First-principles data

According to DFT-PBEsol, TaWSi2C4 (No. 17) (2/2 superlattice) has a mean bond length at the Ta site for 4-fold coordination of 2.083 Å.